formula & space group & system & functional & remark & result \\
\hline
α-cristobalite SiO2(101) at a hydroxyl coverage of 4.9 nm⁻² (one OH per silanol Si) & - & reaction O-H* + SiMe3(NHSiMe3) + H2O → O-SiMe3* + SiMe3(NH2) + H2O (first ligand exchange), 1.63 nm² supercell & rev-vdW-DF2//r²SCAN+rVV10 & not checked against measurements & co-adsorption energy of both molecules before reaction (negative if bound) -1.49 eV; reaction energy (from the separated reactants to the separated products) -0.71 eV; reaction energy (from the separated reactants to the separated products, at the best site found) -0.78 eV; reaction energy (from the separated reactants to the adsorbed products, before desorption) -2.22 eV; desorption energy of both gaseous products 1.50 eV \\
antipolar orthorhombic (Pbca) ZrO2 with La on 12.5% of the cation sites and compensating vacancies on 3.12% of the O sites & - & clamped to the polar phase's (001) plane at +2% biaxial strain, in its own lowest orientation, one quasi-random Zr28La4O62 cell & r²SCAN+rVV10 & - & volume per cation site 35.72 Å³; mean in-plane stress (positive if tensile) 3.8 GPa \\
isolated Mg adatom on single-layer hexagonal BN & - & - & transition-state theory on rev-vdW-DF2 & the same calculation in r2SCAN+rVV10 missed its lab check on barriers; a barrier under about 0.01 eV isn't resolved; the prefactor is assumed, and may be tenfold off; only a scale, as the barrier is under 3 kT & rate per path of hopping in the easiest direction (25 °C) 6.2e+12 s⁻¹; rate per path of hopping in the easiest direction (100 °C) 7.8e+12 s⁻¹; rate per path of hopping in the easiest direction (250 °C) 1.1e+13 s⁻¹; rate per path of hopping in the easiest direction (400 °C) 1.4e+13 s⁻¹ \\
ordered Hf0.5Zr0.5O2 & P-1, No. 2 & interstitial titanium, alloy with ordered site occupancies & DD-RSH-CAM & a lower state may be missing; less sure for a partly filled d or f shell; the carriers may be the host's own; a charge may not be stable; this method missed its lab check & transition level above valence band (-1/-2) 6.10 eV; transition level below conduction band (-1/-2) 0.43 eV \\
β-gallium oxide & C2/m, No. 12 & cobalt-on-gallium substitution, 6-coordinate Ga site, mean Ga–O bond length 2.00 Å, spin-only moments 0 μB (charge 0) and 1 μB (charge -1), charge -1 in a higher-lying local minimum & HSE06 & the spin is unsure; a lower electronic state was found; a real capture probably passes through an excited state; the host also self-traps holes; such barriers missed their lab check, and real ones can be far lower & classical capture barrier from the configuration-coordinate curves (hole capture at charge -1) 0.76 eV; Marcus capture barrier (hole capture at charge -1) 0.72 eV \\
N_O defect in a-In-Zn-O (In/Zn = 1/2) & - & originally four-coordinate O site, 1.94 Å to Zn, 2.17 Å to In, 2.17 Å to In, 2.32 Å to Zn & HSE06 & a learned potential made the glass; not checked against measurements, and a related check on crystals missed; a single hole may be bound too weakly; one site in one model; includes a lasting rearrangement of the glass & effective correlation energy U 0.65 eV \\
diamond (carbon) & - & substitutional iridium dopant, charge state -1, free-carrier scattering neglected, defect concentration 1 × 10²⁰ cm⁻³ & HSE06 (partly with r²SCAN force constants) + T-matrix and Boltzmann transport & the same calculation in r2SCAN missed its lab check on dopants that give free carriers; from a small supercell, whose images affect the defect strongly; the force constants are rough & mean phonon-defect scattering rate (4 THz) 120 ns⁻¹; mean phonon-defect scattering rate (6 THz) 220 ns⁻¹; mean phonon-defect scattering rate (8 THz) 79 ns⁻¹; mean phonon-defect scattering rate (12 THz) 110 ns⁻¹; mean phonon-defect scattering rate (16 THz) 160 ns⁻¹; mean phonon-defect scattering rate (24 THz) 130 ns⁻¹ \\
OsSi & Pm-3m & - & RPBE on rescaled r²SCAN geometries & not checked against measurements & bulk ballistic conductance per area at 300 K (along [1-10]) 0.481 ×10¹⁵ S/m² \\
the reaction SiCl* + H* → HCl* + Si* on Co(0001) & - & - & harmonic transition-state theory on optB88-vdW//rev-vdW-DF2 & the same calculation in rev-vdW-DF2 missed its lab check on barriers; the path's real top is probably higher; only an estimate, as no saddle converged & log10 of the forward rate constant in s⁻¹ (200 °C, per site at unit coverages) -6.3; log10 of the forward rate constant in s⁻¹ (300 °C, per site at unit coverages) -2.8; log10 of the forward rate constant in s⁻¹ (400 °C, per site at unit coverages) -0.3; log10 of the backward rate constant in s⁻¹ (300 °C, per site at unit coverages) 10.4 \\
the first transition state in the aqueous oxidation of the Si-Ge bond of SiH2(OH)-GeH3 (a cluster model of SiGe) by H2O2 with HCl & - & 3 further explicit waters, etchant at 1 mol/L, its parts already together, multistep oxidation; at this point: Si-O forms and 2 H transfers & B3LYP-D4/C-PCM & - & Si-Ge distance (bond to the leaving group) 2.396 Å; magnitude of the imaginary frequency 518 cm-1; Si-O distance (forming bond) 2.258 Å; angle between the forming bond and the bond to the leaving group 88 degrees \\
In-Ga-Zn oxide (amorphous, 2:1:1 metal atomic ratio) & - & O atom (neighbours Zn at 1.89 Å (which has 3 O), Zn at 1.99 Å (4 O), In at 2.16 Å (4 O), In at 2.28 Å (6 O); 2.69 Å from the defect) at an O vacancy (charge 0; the missing O was bonded to 2 In and 2 Zn; nearest metals Zn at 1.6 Å, In at 1.9 Å, In at 2.2 Å, Zn at 2.4 Å and In at 3.5 Å), 1 eV broadening, energies calibrated against the measured ZnO peak & r²SCAN with half a core hole & not checked against measurements; a learned potential made the glass & peak cross-section of the O K-edge absorption (1st of 3 peaks) 1.03 Mb; peak cross-section of the O K-edge absorption (2nd of 3 peaks) 1.03 Mb; peak cross-section of the O K-edge absorption (3rd of 3 peaks) 0.37 Mb \\
wurtzite-phase AlN (0001) layer between two grounded Ru (0001) contacts & - & 8 cation planes thick, hcp Ru strained to fit the film, abrupt single-domain model, with 1/3 N added for each outermost cation at its top interface, polarized away from the top interface & PBEsol on r²SCAN+rVV10 geometries & not checked against measurements; includes any change in the interface's reconstruction & energy change from the stoichiometric interface (relative to N2 at 0 K, uncorrected) 0.51 eV per N added \\
unsupported 8-cation-layer (011) slab cleaved from ferroelectric o-ZrO2 (Pca21) & - & polarization along c, NH substituted for O on both surfaces, 1 per surface per 38 Å² cell & LDA on r²SCAN+rVV10 geometries & not checked against measurements; includes the effect of the field from its faces' net charge; it may have no barrier to the lower form; only metastable & excess energy per surface area (mean of both faces, relative to the crystal and free NH3 and H2O at 0 K) 2.222 J/m²; energy relative to the bulk monoclinic (P21/c) phase and free NH3 and H2O at 0 K 695.9 meV per cation \\
α-arsenic telluride & C2/m, No. 12 & interstitial silicon, optimal growth conditions for doping, Si at -0.28 eV on a chemical-potential scale where the pure element is 0 & r²SCAN+rVV10 with HSE06 band edges & a lower state may be missing; the guest may have taken a host atom's site; not checked against measurements & formation energy with Fermi level at valence band top (charge +2) 0.13 eV; formation energy with Fermi level in mid gap 0.90 eV \\
pristine (110) face of RuAl & - & ordered monolayer of the carboxylic acid C9H18O2 (R-COOH → RCOO* + ½ H2, R = octyl), packing density 3.99 molecules/nm², 1 per supercell & rev-vdW-DF2 & this kind of calculation missed its lab check; r2SCAN+rVV10's magnetism here may be an artefact & monolayer thickness (from the uncoated surface's top atom to the molecules', not counting H) 10.0 Å \\
cristobalite-like germanium diselenide & I-42d, No. 122 & interstitial iron & DD-RSH-CAM & a lower state may be missing; less sure for a partly filled d or f shell; this method missed its lab check & transition level above valence band (+2/0) 1.82 eV; transition level below conduction band (+2/0) 1.03 eV \\
HfC (hafnium carbide) & Fm-3m, No. 225 & chromium diffusion by exchange with a vacancy, occupying the Hf lattice site, associated with a missing Hf atom & PBEsol on r²SCAN geometries & not checked against measurements; a lower path may be missing; activation energies built on it missed their lab check & migration barrier (in all three dimensions) 4.96 eV; top of the highest hop in which the guest moves (above the lowest guest-vacancy pair) 4.80 eV \\
RhSi (rhodium silicide) & Pnma, No. 62 & tin-on-rhodium substitution & RPBE on r²SCAN geometries & not checked against measurements & solution energy (against bulk Sn and bulk Rh) 3.28 eV \\
pristine α-Al2O3(1-102) & - & etch step *OH + *OH → *O + H2O(g) (H2O forming from OH and a neighbouring OH; once the site has reacted with 2 HBr), 1.22 nm² surface cell & RPBE//r²SCAN+rVV10 & not checked against measurements; the initial surface may have a lower form & reaction energy (to the separated products) 2.19 eV; reaction energy (to the adsorbed products, before desorption) 1.16 eV \\
AlSb (F-43m) with Si on 1.56% of the Sb sites (2.7×10²⁰ cm⁻³) & - & periodic array of neutral dopants, at the undoped r2SCAN+rVV10 lattice, no spin-orbit coupling & TASK on r²SCAN geometries & not checked against measurements & energy of the conduction valley at L relative to the band edge (undoped host) 0.373 eV; change on doping in the energy of the conduction valley at L relative to the band edge -0.001 eV; energy of the conduction valley at Γ relative to the band edge (undoped host) 0.956 eV; change on doping in the energy of the conduction valley at Γ relative to the band edge 0.003 eV \\
(2×2)-O/Ir(111), 0.25 ML in fcc hollow sites & - & band of the skeletal bend at CH bonded to two C and Pt (mixed with the skeletal bend at C bonded to three C and Pt; one mode per cell) at the reacting site after the step Pt(MeCp)Me3 → C9H15Pt* + H* (Pt(MeCp)Me3 dissociates at a C-H bond of the ring's methyl), cell area 1.0 nm² & r²SCAN+rVV10 & such values missed their lab check in r2SCAN+rVV10; the product may have lower forms & harmonic wavenumber 528 cm-1; harmonic wavenumber with D in place of H 475 cm-1 \\
an O vacancy near the interface of GeO2 on Ge(001) & - & 0.6 Å into the amorphous GeO2 from interface 1, total charge 0, reaction: among the atoms of Ge-Ge + NH3, a step that breaks N-H and forms Ge-H & HISS & one path at one site in one model; an end point may not be fully relaxed; not checked against measurements & energy of the final state relative to the neutral site alone and NH3 in the gas -0.44 eV \\
interstitial H near the interface of SiO2 on relaxed Si0.25Ge0.75(001) & - & site in a-SiO2 at 5.7 Å from interface no. 2, bound to 1 O in the +1 state and to 1 Si in the -1 state & HSE06 & one site in one model; one charge is only metastable; this method missed its lab check & transition level above valence band of Si0.25Ge0.75 (+1/0) 0.84 eV; transition level below conduction band of Si0.25Ge0.75 (+1/0) -0.01 eV; transition level above valence band of amorphous SiO2 (+1/0) 5.22 eV; transition level below conduction band of amorphous SiO2 (+1/0) 2.25 eV \\
amorphous InGaO_x (In/Ga = 2/1) & - & O atom (of those within 4 Å) whose 1s level changes most at an O vacancy (charge 0) & LAK with a full core hole on r²SCAN geometries & such values missed their lab check; a learned potential made the glass; some sites may ionize in a larger cell; some sites aren't minima in HSE06; some sites include a lasting rearrangement of the glass & scatter (1σ) of the centroid of the O K-edge absorption (over 29 sites) 0.30 eV; centroid of the O K-edge absorption (over 528 to 548 eV, with 1 eV broadening, calibrated to ZnO's measured peak, mean over the 4 sites where it's bonded to 2 In and 1 Ga) 538.47 eV; centroid of the O K-edge absorption (over 528 to 548 eV, with 1 eV broadening, calibrated to ZnO's measured peak, mean over the 6 sites where it's bonded to 2 In and 2 Ga) 538.59 eV; centroid of the O K-edge absorption (over 528 to 548 eV, with 1 eV broadening, calibrated to ZnO's measured peak, mean over the 8 sites where it's bonded to 3 In and 1 Ga) 538.33 eV; centroid of the O K-edge absorption (over 528 to 548 eV, with 1 eV broadening, calibrated to ZnO's measured peak, mean over the 3 sites where it's bonded to 4 In) 537.85 eV; centroid of the O K-edge absorption (over 528 to 548 eV, with 1 eV broadening, calibrated to ZnO's measured peak, mean over the 5 sites where it's bonded to 1 In and 2 Ga) 538.69 eV \\
aqueous cleavage of the Si-O bond of Si(OH)-O at a corner of the cube Si8O12, whose other corners bear H (a cluster model of SiO2) by acid hydrolysis with H3O⁺ & - & 3 additional explicit water molecules, 1 M etchant, associative mechanism & ωB97M-V/C-PCM//B3LYP-D4 & this method missed its lab check; in ωB97M-V/SMD it lies below a neighboring minimum, so is no barrier from that side; probably too high, as the hydronium must stay beside the bond & Gibbs energy of the second transition state relative to the separated reactants (2 H transfers, 25 °C) 97.6 kJ/mol \\
bixbyite In2O3 & Ia-3 & Rh on In's site, charge +1, spin 1/2, on the In site with 6 O at a mean 2.18 Å, about Ci symmetry, nucleus: Rh with 6 O at 1.99 to 2.05 Å, part of the defect and with the most spin & HSE06 & transition-metal guests' couplings missed their lab check; the orbital term is left out, and may be large & isotropic ¹⁰³Rh hyperfine coupling a 39.9 MHz; axial ¹⁰³Rh hyperfine coupling b (A∥ = a + 2b) 25.4 MHz \\
reaction HfHCpCl* → HfHCl* + (Cp)* on Hf/N-terminated HfN(100) & - & - & harmonic transition-state theory on rev-vdW-DF2 & this method missed its lab check on barriers; close to its periodic image, so may depend on the cell's size; a much lower path may exist; DFT didn't follow the whole path & log10 of the forward rate constant in s⁻¹ (200 °C) -3.0; log10 of the forward rate constant in s⁻¹ (300 °C) -0.2; log10 of the forward rate constant in s⁻¹ (400 °C) 1.8; log10 of the backward rate constant in s⁻¹ (300 °C, per site at unit coverages) 6.5 \\
In-Ga-Zn oxide (amorphous, 5:1:6 metal atomic ratio) & - & Zn atom (bonded to 3 O and 1 H; to 4 O without the defect; 1.76 Å from the defect) at an O vacancy holding two H (charge 0; as two H on metals; the missing O was bonded to 1 In and 2 Zn; nearest metals Zn at 1.9 Å, In at 2.1 Å, Zn at 2.1 Å, Zn at 2.8 Å and Zn at 3.0 Å) & HSE06 on r²SCAN geometries & such values missed their lab check; a learned potential made the glass; includes a lasting rearrangement of the glass & quadrupole coupling C_Q of ⁶⁷Zn -41.7 MHz \\
Si on Hf's site near the interface of HfO2 on Si(001) & - & 6.2 Å into the amorphous HfO2 from interface 2, the lower (001) face of Si against HfO2, at a site bonded to 6 O, Fermi level at the VBM of Si, against Si and hcp Hf & HSE06 & one site in one model; includes a wider rearrangement of the stack; not converged with the cell's size; a hybrid's energy for a metal is a doubtful reference; not checked against measurements & formation energy (charge 0) 2.56 eV \\
aqueous-phase scission of the silicon–oxygen bond in Si(OH)3-OSi(OH)3 (a molecular model for SiO2) by HF & - & 1 M etchant, no further explicit water, associative path & LC-ωPBE-D3(BJ)/SMD//B3LYP-D4 & this method missed its lab check & Gibbs energy of the reactant complex relative to the separated reactants (25 °C) 4.5 kJ/mol; Gibbs energy of the first transition state relative to the separated reactants (Si-F forms and H transfer, 25 °C) 94.4 kJ/mol; Gibbs energy of the intermediate relative to the separated reactants (adduct, 25 °C) 7.7 kJ/mol; Gibbs energy of the second transition state relative to the separated reactants (Si-O breaks and H transfer, 25 °C) 99.5 kJ/mol; Gibbs energy of the product complex relative to the separated reactants (25 °C) -2.4 kJ/mol \\
clean C54-TiSi2(001) & - & C atom (bonded to N and 3 C; one of 2 alike) of intact adsorbed SiH2(NHtBu)2, surface concentration Γ = 0.64 nm⁻² & r²SCAN ΔSCF on r²SCAN+rVV10 geometries & not checked against measurements; the thin slab distorts; the surface is metastable, as it has a lower form; at best metastable, as a reacted form is lower; the hole is probably overscreened in this small cell & core-level C 1s binding-energy shift (relative to C bonded to N and 3 C in gaseous SiH2(NHtBu)2, after adding the adsorbate-free surface's work function) -0.76 eV; final-state (screening) part of the C 1s shift (relative to C bonded to N and 3 C in gaseous SiH2(NHtBu)2, after adding the adsorbate-free surface's work function) -1.61 eV \\
NbC (niobium carbide) & Fm-3m, No. 225 & interstitial rhodium diffusion & r²SCAN & not checked against measurements & migration barrier (in all three dimensions) 1.69 eV; solution energy at the highest saddle (against bulk Rh) 8.60 eV \\